Computed values

Tl3SeBr (Pnma)
functional: HSE06+D3
average volume per atom: 31.0 Å^3/atom

PrZrN2 (R-3m)
functional: DFT (r2SCAN)
average volume per atom: 14.4 Å^3/atom

RbOH (Pnma)
functional: DFT (r2SCAN)
average volume per atom: 15.7 Å^3/atom

LaSrH₅ (Cc)
functional: DFT (r2SCAN)
average volume per atom: 13.1 Å^3/atom